r²SCAN predicts that Cd4 Pd1 Pt1 Y3 [#8] has a mean distance from Pd to its 9 nearest neighbours of 2.941 Å and a mean distance from Pt to its 9 nearest neighbours of 2.945 Å.
DFT-LDA gives As1 Cr1 Pd1 (010) [#62] (7.5 Å thick film) a density of states within about 0.2 eV of the Fermi level of 0.555 states/eV per atom, a spin polarisation near the Fermi level of 45.34 % and a largest spin moment on one atom of 3.217 μB.
DFT-LDA predicts that a neutral H interstitial (H_{i}) in ZB InAs (32-atom supercell, As-rich conditions) (remark: doubtful: it includes the strain energy of another functional's geometry) has a defect formation energy of 0.75 eV.
PET-MAD-S 1.6 (machine-learned potential) gives Mo8 Ta1 W2 [#12] a volume of 16.0 Å³ per atom.
HSE predicts that the (010) surface of IrNi5Zn6 [Cmmm] (6.1 Å film) has a calculated band gap of 0.00 eV.
PET-OMat-S (machine-learned potential) gives a neutral vacant Y site (VY) in Co2 Mg3 Y2 [#65] (35-atom supercell, referenced to the pure elements) a defect formation energy of 3.19 eV.
r2SCAN+rVV10 gives a sheet of MoTlOI4 [C2] (2 layers) (remark: not the ground state) a largest spin moment on one atom of 0.476 μB.
DD-RSH-CAM gives Mn incorporated on the Cu sublattice (MnCu) in Al1 Cd1 Cu1 Te3 [#8] (1 out of 6) (remark: doubtful) a calculated widest gap near the Fermi level of 1.281 eV and a net spin moment of the cell of 6 μB.
HSE06+D3(BJ) predicts that a nanosheet of Hg1 Se2 Sn1 [#160] (1L) has a calculated smallest direct gap of 0.886 eV.
GGA-PBEsol predicts that Zr2Co3Si4 [P21/c] has a lattice constant a of 7.270 Å, a lattice constant b of 6.750 Å and a lattice constant c of 5.157 Å.
GGA-PBEsol predicts that Mg1 Pt2 Ti2 [#127] has a volume of 16.5 Å³ per atom.
GGA-PBEsol gives Ba2 Cd1 (110) [#139] (14.8 Å thick film) a density of states within about 0.2 eV of the Fermi level of 1.142 states/eV per atom.
PET-OMat-S+D3(BJ) (machine-learned potential) gives H3 Li1 Mg1 [#148] a bulk modulus of 42 GPa.
HSE gives C1 Na1 (010) [#71] (8.1 Å thick film) a mean distance to the nearest neighbour of 1.910 Å, a distance between the film's outermost nuclei of 6.412 Å and a shortest distance between two atoms of 1.252 Å.
PBEsol+D3(BJ) predicts that Cu4In3AlSe8 [P1] has a calculated gap between filled and empty levels of 0.052 eV.
r²SCAN gives Ni1 Pt7 Zr1 [#42] an energy of formation of -0.53 eV per atom.
r²SCAN predicts that Nb substituting for Si in Fe5Si3 [P63/mcm] (1 in 12) (remark: doubtful: the cells may differ in a second way, such as a distortion that only some of them made, so their differences needn't come from the stated change) has a density of states within about 0.4 eV of the Fermi level of 0.568 states/eV per atom, a spin polarisation near the Fermi level of -46.30 %, a net spin moment of the cell of 37.23 μB and a largest spin moment on one atom of 2.854 μB.
HSE06+D3 predicts that Mo2 S3 Te1 [#8] has a lattice constant a of 13.19 Å, a lattice constant b of 3.223 Å, a lattice constant c of 5.547 Å, a density of 5.903 g/cm³, a mean distance to the nearest neighbour of 2.431 Å and a mean distance from Te to its 3 nearest neighbours of 2.686 Å.
r²SCAN predicts that Al incorporated on the Ge sublattice (AlGe) in Ge1 Ni7 [#225] (1 out of 4) has a density of states within about 0.4 eV of the Fermi level of 0.937 states/eV per atom, a spin polarisation near the Fermi level of -60.60 % and a largest spin moment on one atom of 0.796 μB.
DFT-LDA gives a nanosheet of Sb1 Se4 Ti1 [#12] (2-layer) a density of states within about 0.2 eV of the Fermi level of 0.413 states/eV per atom.
r2SCAN+SOC gives Ag1 Ba1 Mg1 (100) [#139] (7.1 Å thick film) a surface energy of 0.54 J/m².
rVV10 gives Cd1 S3 Sn2 [#44] a lattice constant a of 4.131 Å, a lattice constant b of 17.09 Å, a lattice constant c of 4.271 Å, a density of 4.912 g/cm³, a mean distance to the nearest neighbour of 2.688 Å and a mean spacing of the layers of 8.545 Å.
HSE12 gives Pt5 Ru1 (101) [#123] (8.0 Å thick film) a density of states within about 0.2 eV of the Fermi level of 0.726 states/eV per atom.
GGA-PBEsol gives a neutral Ca interstitial (Ca_{i}) in Ca2 Ir3 O8 [#166] (26-atom supercell) (remark: doubtful: the average over energy may be far from the value at the Fermi level itself, and can even change the other way) a density of states within about 0.4 eV of the Fermi level of 0.388 states/eV per atom.